Computed values

Compound  System  Theory  Remark  ¹⁷O quadrupolar coupling constant C_Q [MHz]
amorphous InGaZnO4 with a low mass density of 5.53 g cm⁻³  O atom (bonded to 3 Ga; 2.89 Å from the defect) at an O vacancy holding one H (charge +1; as H on metal; the missing O was bonded to 3 In and 1 Ga; nearest metals Ga at 1.9 Å, In at 2.5 Å, In at 2.5 Å, In at 2.6 Å and Ga at 3.3 Å)  LAK on r2SCAN geometries  such values missed their lab check; a learned potential made the glass  5.65